Calculated properties

DFT-HSE06 predicts that trigonal ZnTaNbO6 [P-31c, #163] has a calculated minimum direct band gap of 4.65 eV, a calculated band gap in the presence of spin-orbit coupling of 4.48 eV and a calculated min. direct gap (incl. SOC) of 4.65 eV. r²SCAN+rVV10 gives orthorhombic Rb2LiLuSb2 [Ibam, #72] an electric field gradient Vzz at Rb of -0.86 ×10²¹ V/m², an asymmetry parameter of the electric field gradient at Rb of 0.47, an unsigned quadrupole coupling constant (QCC) of Rb of 2.79 MHz, a highest Rb NQR frequency of 1.44 MHz, an electric field gradient Vzz at Li of 0.066 ×10²¹ V/m² and an asymmetry parameter of the electric field gradient at Li of 0.66. DFT-r2SCAN predicts that triclinic Rb6CuSi2O8 [P-1, #2] has a shortest Si–O distance of 1.62 Å, a shortest Cu–O distance of 1.96 Å and a shortest Rb–O distance of 2.77 Å. DFT-r2SCAN predicts that hexagonal Ta5Si3N [P63/mcm, #193] has a per-atom electron population of the occupied Ta(5d) states of 4.1, a centre of gravity of the occupied Ta 5d states with respect to the Fermi energy of -3.46 eV, a per-atom electron population of the occupied Si(3p) states of 2.9, a centre of gravity of the occupied Si 3p states with respect to the Fermi energy of -4.40 eV, a per-atom electron population of the occupied N(2p) states of 4.1 and a centre of gravity of the occupied N 2p states with respect to the Fermi energy of -6.33 eV. r²SCAN+rVV10 gives Gd(SH)2Br [P21/m] an average gadolinium spin moment with its induced spin polarisation included of 7 μB. r²SCAN+U gives orthorhombic K2PuBr5 [Pnma, #62] a centroid of the occupied Br 4p PDOS (E_VBM = 0) of -1.83 eV. r²SCAN+rVV10 predicts that rhombohedral Y8P3Te3S [R-3m, #166] has an yttrium 4d density of states at the Fermi energy per eV per yttrium atom of 0.61, a phosphorus 3p density of states at the Fermi energy per eV per phosphorus atom of 0.067, a tellurium 5s density of states at the Fermi energy per eV per tellurium atom of 0.005, a tellurium 5p density of states at the Fermi energy per eV per tellurium atom of 0.083 and a sulfur 3p density of states at the Fermi energy per eV per sulfur atom of 0.037. DFT-HSE06 predicts that monoclinic C12H8N4S [C2/c, #15] has a calculated minimum direct band gap of 3.62 eV and a calculated band gap in the presence of spin-orbit coupling of 3.56 eV.